crystal; symmetry; case; theory; remark; result
alpha-Al2O3; R-3c; cobalt interstitial (Co_i), charge +1, spin 1, about S6 symmetry, nucleus: Co with 6 O at 2.05 Å and 2 Al at 2.18 Å, part of the defect and with the most spin; hybrid DFT (HSE06); "transition-metal guests' couplings missed their lab check; the orbital term is left out, and may be large"; "isotropic HFC a_iso for cobalt-59 -189 MHz; axial part (A_∥ − A_iso)/2 of the ⁵⁹Co hyperfine coupling -22.9 MHz"
surface step Si3H8* + I* → SiH3SiH2SiH2* + HI* on the Si-terminated TaSi2(10-12) surface carrying 6.5 preadsorbed I per nm²; -; cell cross-section 1.53 nm^2; optB88-vdW//rev-vdW-DF2; "not checked against measurements; the surface itself rearranges; an adsorbed state may be short-lived; it may split as it lands; the search may have missed a lower arrangement of the layer"; reaction energy at infinite separation of the adsorbed species 0.92 eV
Si0.5Ge0.5(100) with all dimers as OH–Si–Ge–H, alternating in orientation along the row; -; "Al atom (in C5H13AlO; bonded to 2 C and O, and to O of the surface) of reacted AlMe2(OiPr) (turned into C5H14AlO2 (with OH from the slab, on Si)), areal coverage of 0.82 per square nanometer"; HSE06 ΔSCF on r2SCAN+rVV10 geometries; "not checked against measurements; one random arrangement of the alloy; other products may be lower"; Al 2p3/2 core-level shift relative to Al bonded to O and 2 C in gas-phase AlMe2(OiPr) -1.84 eV
adsorbate-free Co (0001) facet; -; Se atom (bonded to 3 Co of the surface) of reacted H2Se (split into Se (on Co) and 2 × H (on Co)), areal coverage of 1.19 per square nanometer; RPBE ΔSCF on r2SCAN+rVV10 geometries; "not checked against measurements; other products may be lower"; XPS chemical shift of Se 3d5/2 vs. Se bonded to 2 H in H2Se(g) (adsorbate-free surface work function added) -4.06 eV
a 3-atom Mg cluster on α-cristobalite SiO2(101) with 4.9 single silanols per nm²; -; lowest form found, unreacted with the surface; r2SCAN+rVV10; "this method missed its lab check; may include a change of the surface itself"; "E_b/n relative to isolated adatoms (positive = attractive) 0.26 eV; dissociation energy for loss of one atom as an isolated adatom 0.58 eV; excess energy per atom relative to the bulk metal 1.36 eV; per-atom atomization energy of the supported cluster, to free atoms and the bare surface 0.45 eV"
amorphous Ga-Zn oxide (Ga:Zn = 5:1); -; "O atom (of a hydroxyl; neighbours Ga at 1.87 Å (which has 5 O), Ga at 1.94 Å (5 O); H at 0.994 Å; 0.99 Å from the defect) at interstitial H (charge +1; as a hydroxyl; nearest metals Ga at 2.4 Å, Ga at 2.4 Å, Ga at 2.6 Å, Zn at 2.7 Å and Zn at 3.1 Å)"; HSE06 on r2SCAN geometries; "such values missed their lab check; a learned potential made the glass"; "¹⁷O C_Q 6.99 MHz; EFG tensor asymmetry 0.40"
a-InZnO (In:Zn = 1:5); -; "H atom (neighbours Zn at 1.60 Å (which has 2 O), In at 1.92 Å (4 O); nearest O at 2.43 and 2.47 Å) at an O vacancy holding two H (charge 0; as two H on metals; the missing O was bonded to 2 In and 2 Zn; nearest metals Zn at 1.9 Å, In at 2.2 Å, In at 2.5 Å, Zn at 2.7 Å and Zn at 3.6 Å)"; LAK on r2SCAN geometries; "such values missed their lab check, which had only other elements; a learned potential made the glass"; "nuclear quadrupole coupling constant C_Q of ²H 0.063 MHz; EFG tensor asymmetry 0.45"
HfSiO4; I41/amd; B on Si's site next to Ti on Hf's site, charge 0, spin 1/2, about Cs symmetry, nucleus: Si with 4 O at 1.62 to 1.64 Å, 3.14 Å from the atom with the most spin; hybrid DFT (HSE06); "a lower, rearranged state exists; the isotropic part lacks core polarization"; "²⁹Si isotropic hyperfine coupling constant 1.44 MHz; A_dip(²⁹Si) (A∥ = A_iso + 2A_dip) -0.41 MHz"